DFT results

[DFT-PBEsol] YSc4InN6 (C2/m), Zr atom occupying a Sc lattice site (site 2 of 2), 1 in 12: ΔE_sub = 0.01 eV
[DFT-PBEsol] SiC3 (R3m), under -0.75% of biaxial strain in the (0001) plane ({111} on the underlying cubic axes): a-axis length = 2.799 Å, c = 14.05 Å
[DFT (r2SCAN)] SrMg2N2 (11-20) surface (P-3m1), 7.3 Å film: calculated minimum direct energy gap = 1.026 eV
[PBE+D3] ordered GaSe0.5S0.5, neutral S on the Se site in a sheet, 32-atom cell, from the pure elements (remark: doubtful: it includes the strain energy of another functional's geometry): E_form = -0.25 eV